Computed values

Compound & Space group & Theory & ρλ product along the least favorable axis [×10⁻¹⁶ Ω m²] \\
\hline
Ti-Mo-Au-Al compound TiMoAuAl & Pmmm & r2SCAN & 20.8 \\
La4 Sb3 Te1 & I4/mmm & r2SCAN+rVV10 & 39.0 \\